First-principles data

Q: What does DFT-HSE06 give for a (11-20) thin film of titanium molybdenum carbide (TiMoC) (~8 Å thick, outermost Ti replaced by Zr)?
A: The average DOS within approximately ±0.2 eV of the Fermi level is 0.429 states/eV per atom.